When boron disulfide [No. 14] is calculated with r2SCAN+rVV10 shifted to the HSE06 gap, the static index of refraction (electronic only) is 2.17, the high-frequency dielectric constant is 4.73, the refractive index at 589 nm is 2.28, the birefringence Δn at long wavelengths is 0.657, the birefringence (λ = 589 nm) is 0.763 and the Abbe number Vd is 14. When C24H32N2NiO10 [No. 2] is calculated with r2SCAN+rVV10 shifted to the HSE06 gap, the static index of refraction (electronic only) is 1.73, the high-frequency dielectric constant is 2.99, the refractive index at 589 nm is 1.78, the birefringence Δn at long wavelengths is 0.407, the birefringence (λ = 589 nm) is 0.464 and the Abbe number Vd is 22. When manganese bismuth telluride [No. 12] is calculated with r2SCAN+rVV10 shifted to the HSE06 gap, the static index of refraction (electronic only) is 4.24, the high-frequency dielectric constant is 17.9, the refractive index at 589 nm is 5.62, the birefringence Δn at long wavelengths is 0.321, the birefringence (λ = 589 nm) is 1.339 and the E_onset (direct absorption, α = 1/μm) is 1.46 eV. When VTlCs2F6 [No. 166] is calculated with r2SCAN+U shifted to the HSE06 gap, the static index of refraction (electronic only) is 1.60, the high-frequency dielectric constant is 2.57, the refractive index at 589 nm is 1.62, the Abbe number Vd is 54, the E_onset (direct absorption, α = 1/μm) is 5.36 eV and the calculated absorption onset relative to the band gap is 1.69 eV. We ran r2SCAN shifted to the HSE06 gap on Ca3C3Se [No. 1] and found that its static index of refraction (electronic only) is 2.50, its high-frequency dielectric constant is 6.24, its refractive index at 589 nm is 2.96, its birefringence Δn at long wavelengths is 0.642, its birefringence (λ = 589 nm) is 1.287 and its E_onset (direct absorption, α = 1/μm) is 2.04 eV. We ran r2SCAN+rVV10 shifted to the HSE06 gap on C10H2F4 [No. 14] and found that its static index of refraction (electronic only) is 1.85, its high-frequency dielectric constant is 3.43, its refractive index at 589 nm is 1.95, its birefringence Δn at long wavelengths is 0.659, its birefringence (λ = 589 nm) is 0.798 and its Abbe number Vd is 11. When Ca3Ga2Ge3O12 garnet is calculated with r2SCAN shifted to the HSE06 gap, the static index of refraction (electronic only) is 1.82, the high-frequency dielectric constant is 3.30, the refractive index at 589 nm is 1.84, the Abbe number Vd is 51, the E_onset (direct absorption, α = 1/μm) is 5.26 eV and the calculated absorption onset relative to the band gap is 0.14 eV. In experiments on it, the refractive index is 1.846 (at 589 nm). When ZnLaAsSe [No. 166] is calculated with r2SCAN+rVV10 shifted to the HSE06 gap, the static index of refraction (electronic only) is 3.06, the high-frequency dielectric constant is 9.38, the refractive index at 589 nm is 3.53, the birefringence Δn at long wavelengths is 0.245, the birefringence (λ = 589 nm) is 0.271 and the E_onset (direct absorption, α = 1/μm) is 1.67 eV.